Calculated properties

* gas-phase ligand exchange Ir(Me-amd)(CO)2 + Si2H6 → IrH(CO)2 + CH3NC(CH3)N(CH3)SiH2SiH3, Me-amd: N,N'-dimethylacetamidinate: PBE0-D3(BJ)//ωB97X-D3(BJ) (remark: not checked against measurements) enthalpy change at 298 K from the separated reactants to the singlet activated complex of step 1 of 2 27.0 kJ/mol